{"compound": "In₄Sc₄LuY₃O₂", "space_group": "Amm2, no. 38", "method": "SevenNet-0 (machine-learned potential)", "Hill shear modulus [GPa]": 18.71, "Hill-averaged Young's modulus [GPa]": 51.79, "maximum zone-centre vibrational frequency of the computational cell [1/cm]": 326.7, "excess enthalpy over a mechanical mixture of I4/mmm Y₂Sc₂In₂O and I4/mmm Lu₂Sc₂In₂O [meV per atom]": -4.009, "Poisson's ratio (Hill)": 0.384, "speed of sound (longitudinal, polycrystalline) [km/s]": 4.144}
{"compound": "Ag₂Y₃La", "space_group": "P4/mmm, no. 123", "method": "MACE-MPA-0 (machine-learned potential)", "Hill shear modulus [GPa]": 24.09, "Hill-averaged Young's modulus [GPa]": 60.98, "elastic stiffness c11 [GPa]": 78.19, "elastic stiffness c12 [GPa]": 32.05, "elastic stiffness c13 [GPa]": 30.47, "elastic stiffness c33 [GPa]": 54.28}